{"formula": "tetragonal AgAl3", "sg": "I4/mmm", "xc": "WC", "electronic density of states near the Fermi level (within about 0.2 eV) [states/eV per atom]": 0.327, "Fermi velocity averaged over the Fermi surface [10⁵ m/s]": 13.40}
{"formula": "rhombohedral KNdTe2", "sg": "R-3m", "xc": "DFT-PBEsol", "electronic density of states near the Fermi level (within about 0.2 eV) [states/eV per atom]": 1.678, "Fermi velocity averaged over the Fermi surface [10⁵ m/s]": 0.529, "degree of spin polarisation around EF [%]": 99.74, "largest atomic spin magnetic moment [Bohr magnetons]": 2.986}
{"formula": "PdTiMoSe6", "case": "sheet, -2.4% biaxial strain in its plane", "xc": "DFT-PBE", "remark": "doubtful", "electronic density of states near the Fermi level (within about 0.2 eV) [states/eV per atom]": 0.172}
{"formula": "BaCaSi4", "sg": "P2/m", "case": "on the lattice of BaSrSi4", "xc": "DFT (LDA)", "electronic density of states near the Fermi level (within about 0.2 eV) [states/eV per atom]": 0.231}
{"formula": "CoNiSi4", "sg": "P4/mmm", "xc": "DFT-r2SCAN", "electronic density of states near the Fermi level (within about 0.2 eV) [states/eV per atom]": 0.175}
{"formula": "B2 MgLu", "sg": "Pm-3m", "xc": "LDA (VWN)", "electronic density of states near the Fermi level (within about 0.2 eV) [states/eV per atom]": 1.165, "Fermi velocity averaged over the Fermi surface [10⁵ m/s]": 3.646}
{"formula": "monoclinic CoNiGeSi", "sg": "P21", "xc": "DFT-PBEsol", "electronic density of states near the Fermi level (within about 0.2 eV) [states/eV per atom]": 0.474}
{"formula": "β-LiAl", "sg": "Fd-3m", "case": "at 7.5 GPa", "xc": "DFT-PBE", "electronic density of states near the Fermi level (within about 0.2 eV) [states/eV per atom]": 0.161, "Fermi velocity averaged over the Fermi surface [10⁵ m/s]": 5.314}
{"formula": "monoclinic W3Zr2Si4", "sg": "C2/m", "xc": "DFT-PBE", "electronic density of states near the Fermi level (within about 0.2 eV) [states/eV per atom]": 0.568}
{"formula": "hexagonal LaRu3Pb2", "sg": "P6/mmm", "xc": "DFT-r2SCAN", "electronic density of states near the Fermi level (within about 0.2 eV) [states/eV per atom]": 0.849, "degree of spin polarisation around EF [%]": -31.53, "largest atomic spin magnetic moment [Bohr magnetons]": 0.589}
{"formula": "tetragonal Pt2CuAl6", "sg": "I4/mmm", "case": "(001) in-plane biaxial strain of +1.5%, no out-of-plane cell relaxation", "xc": "revPBE", "electronic density of states near the Fermi level (within about 0.2 eV) [states/eV per atom]": 0.374}
{"formula": "tetragonal HfMoC2", "sg": "P4/mmm", "xc": "DFT-PBE", "electronic density of states near the Fermi level (within about 0.2 eV) [states/eV per atom]": 0.414, "Fermi velocity averaged over the Fermi surface [10⁵ m/s]": 6.489}
{"formula": "tetragonal BaSn2PAs", "sg": "P4mm", "case": "at a pressure of 6 GPa", "xc": "DFT-PBEsol", "remark": "doubtful", "electronic density of states near the Fermi level (within about 0.2 eV) [states/eV per atom]": 0.392}
{"formula": "orthorhombic Cu4In3Sn", "sg": "Pmm2", "case": "under uniaxial strain of +2% in the [100] direction", "xc": "DFT-r2SCAN", "electronic density of states near the Fermi level (within about 0.2 eV) [states/eV per atom]": 0.330}
{"formula": "tetragonal potassium tetrafluoropalladate(II) (K2PdF4)", "sg": "I4/mmm", "xc": "PW91", "electronic density of states near the Fermi level (within about 0.2 eV) [states/eV per atom]": 0.243}
{"formula": "trigonal Ge2V2Te5", "sg": "P-3m1", "xc": "DFT (LDA)", "electronic density of states near the Fermi level (within about 0.2 eV) [states/eV per atom]": 0.822, "degree of spin polarisation around EF [%]": 95.07, "largest atomic spin magnetic moment [Bohr magnetons]": 1.827}
{"formula": "bcc tantalum", "xc": "SCAN", "electronic density of states near the Fermi level (within about 0.2 eV) [states/eV per atom]": 1.295, "Fermi velocity averaged over the Fermi surface [10⁵ m/s]": 6.267}
{"formula": "Cs", "sg": "Im-3m", "xc": "PBE+D3(BJ)", "electronic density of states near the Fermi level (within about 0.2 eV) [states/eV per atom]": 1.281, "Fermi velocity averaged over the Fermi surface [10⁵ m/s]": 5.322, "G_VRH [GPa]": 0.78, "VRH Young's modulus [GPa]": 2.08, "elastic constant C11 [GPa]": 2.53, "elastic constant C12 [GPa]": 2.06, "experiment": "shear modulus = 0.65 GPa (bcc, 298 K), Young's modulus = 1.7 GPa, C11 = 2.47 GPa (bcc), C12 = 2.06 GPa (cubic, single crystal, 78 K)"}
{"formula": "orthorhombic MnCoPtNi", "sg": "Pmmm", "case": "(001) plane strained biaxially by +3%", "xc": "DFT-PBE", "electronic density of states near the Fermi level (within about 0.2 eV) [states/eV per atom]": 1.109, "Fermi velocity averaged over the Fermi surface [10⁵ m/s]": 2.899, "degree of spin polarisation around EF [%]": -28.91, "largest atomic spin magnetic moment [Bohr magnetons]": 3.284, "E(ε) − E(0) [meV per atom]": 11.72, "direction-averaged in-plane stress σip (positive for tension) [GPa]": 5.445}
{"formula": "CsCl-type TaMo", "case": "+5.4% [001]/[110] shear strain", "xc": "DFT-PBEsol", "electronic density of states near the Fermi level (within about 0.2 eV) [states/eV per atom]": 0.584, "Fermi velocity averaged over the Fermi surface [10⁵ m/s]": 8.000, "shear component of the stress tensor [GPa]": 3.764}
{"formula": "PdSb", "sg": "Fm-3m", "xc": "LAK", "electronic density of states near the Fermi level (within about 0.2 eV) [states/eV per atom]": 0.545, "Fermi velocity averaged over the Fermi surface [10⁵ m/s]": 10.64, "ΔE relative to P63/mmc [meV per atom]": 198.6}
{"formula": "monoclinic HfTi2IrSi4", "sg": "Pm", "case": "(001) plane strained biaxially by +1.2%", "xc": "DFT-r2SCAN", "electronic density of states near the Fermi level (within about 0.2 eV) [states/eV per atom]": 0.451, "E(ε) − E(0) [meV per atom]": 3.073, "direction-averaged in-plane stress σip (positive for tension) [GPa]": 2.817}
{"formula": "MoSi2-type Hf2Cu", "sg": "I4/mmm", "case": "under uniaxial strain of +2.4% in the [001] direction", "xc": "DFT-PBE", "electronic density of states near the Fermi level (within about 0.2 eV) [states/eV per atom]": 0.503, "Fermi velocity averaged over the Fermi surface [10⁵ m/s]": 3.933, "E(ε) − E(0) [meV per atom]": 3.306, "uniaxial stress (+ tensile, − compressive) [GPa]": 2.384}
{"formula": "trigonal Ga2AlN2Sb", "sg": "P3m1", "xc": "DFT (LDA)", "remark": "doubtful", "electronic density of states near the Fermi level (within about 0.2 eV) [states/eV per atom]": 0.241}